At the GGA-PBEsol level, BaTiWO<sub>6</sub> in P312, trigonal shows a bulk modulus of 96 GPa.
At the r2SCAN+rVV10 level, Ti<sub>2</sub>W<sub>3</sub>S<sub>4</sub>Se<sub>6</sub> in P3m1, trigonal shows a bulk modulus of 44 GPa.